DFT results

Q: What does B2GP-PLYP-D3(BJ)//ωB97X-D3(BJ) give for the gas-phase ion-pair formation e⁻ + NiCl2(thf) → NiCl2⁻ + THF⁺ + e⁻ (thf: tetrahydrofuran) (remark: not checked against measurements)?
A: The 0 K thermochemical threshold energy is 7.05 eV.

Task: estimate the CCSD(T)//ωB97X-D3(BJ) result for the gas-phase dissociative ionization e⁻ + GeH2Et → GeH2⁺ (as loosely held pieces) + C2H5 + 2 e⁻ (remark: not checked against measurements).
Answer: 0 K thermochemical threshold energy 10.90 eV

Task: estimate the PBE0-D3(BJ)//ωB97X-D3(BJ) result for the gas-phase dissociative electron attachment e⁻ + Cr(acac)2 → Cr(acac) + acac⁻ (acac: acetylacetonato) (remark: not checked against measurements).
Answer: 0 K thermochemical threshold energy 2.63 eV

Task: estimate the r2SCAN-D4//ωB97X-D3(BJ) result for the gas-phase dissociative ionization e⁻ + SnH2(NMe2) → SnH2 + NMe2⁺ + 2 e⁻ (remark: not checked against measurements; a ground state's spin is unsure; the ion is taken intact, though it has a lower isomer).
Answer: 0 K thermochemical threshold energy 10.24 eV

Task: estimate the CCSD(T)//ωB97X-D3(BJ) result for the ionizing electron–RuF(NH$_2$) collision in the gas phase that yields the RuF cation, a neutral NH$_2$ fragment and 2 free electrons (remark: not checked against measurements).
Answer: 0 K thermochemical threshold energy 11.64 eV

Task: estimate the r2SCAN-D4//ωB97X-D3(BJ) result for the gas-phase dissociative electron attachment e⁻ + Si(OMe)3(OCH2CF3) → Si(OMe)3 + OCH2CF3⁻ (remark: not checked against measurements).
Answer: 0 K thermochemical threshold energy 2.71 eV

Q: What does PBE0-D3(BJ)//ωB97X-D3(BJ) give for the gas-phase ion-pair formation e⁻ + nBuSH → nPr⁺ (rearranged) + CH2SH⁻ + e⁻ (parent molecule: 1-butanethiol) (remark: not checked against measurements)?
A: The 0 K thermochemical threshold energy is 10.12 eV.

Q: What does CCSD(T)//ωB97X-D3(BJ) give for the gas-phase dissociative ionization e⁻ + GaHCl → GaCl + H⁺ + 2 e⁻ (remark: not checked against measurements)?
A: The 0 K thermochemical threshold energy is 14.53 eV.

Q: What does ωB97M-V//ωB97X-D3(BJ) give for the gas-phase ion-pair formation e⁻ + Se(vinyl) → Se⁻ + C2H3⁺ + e⁻ (remark: not checked against measurements)?
A: The 0 K thermochemical threshold energy is 9.67 eV.

Q: What does CCSD(T)//ωB97X-D3(BJ) give for the gas-phase ion-pair formation e⁻ + SiHCl2 → SiHCl⁺ + Cl⁻ + e⁻ (remark: not checked against measurements)?
A: The 0 K thermochemical threshold energy is 8.93 eV.

Q: What does ωB97M-V//ωB97X-D3(BJ) give for the gas-phase dissociative ionization e⁻ + SiCl3(dmp) → SiCl2(dmp) + Cl⁺ + 2 e⁻ (dmp: 3-dimethylaminopropyl) (remark: not checked against measurements)?
A: The 0 K thermochemical threshold energy is 17.59 eV.

Q: What does r2SCAN-D4//ωB97X-D3(BJ) give for the gas-phase ion-pair formation e⁻ + BH2(NHtBu) → BH(NHtBu)⁺ + H⁻ + e⁻ (remark: not checked against measurements)?
A: The 0 K thermochemical threshold energy is 9.94 eV.

Task: estimate the PBE0-D3(BJ)//ωB97X-D3(BJ) result for the gas-phase dissociative electron attachment e⁻ + GeFI3 → GeFI2⁻ + I (remark: not checked against measurements).
Answer: 0 K thermochemical threshold energy -1.28 eV

Q: What does PBE0-D3(BJ)//ωB97X-D3(BJ) give for the gas-phase dissociative ionization e⁻ + ZnH(vinyl) → ZnH + C2H3⁺ + 2 e⁻ (remark: not checked against measurements)?
A: The 0 K thermochemical threshold energy is 12.01 eV.

Task: estimate the ωB97M-V//ωB97X-D3(BJ) result for PO(OH)$_2$⁺ formation from gas-phase H$_3$PO$_3$ (e⁻ + H$_3$PO$_3$ → PO(OH)$_2$⁺ + H + 2e⁻) (parent molecule: phosphonic acid) (remark: not checked against measurements).
Answer: 0 K thermochemical threshold energy 11.94 eV

Task: estimate the PBE0-D3(BJ)//ωB97X-D3(BJ) result for the gas-phase ion-pair formation e⁻ + Si(OMe)(OEt) → Si(OMe)⁺ + OEt⁻ + e⁻ (remark: not checked against measurements).
Answer: 0 K thermochemical threshold energy 9.39 eV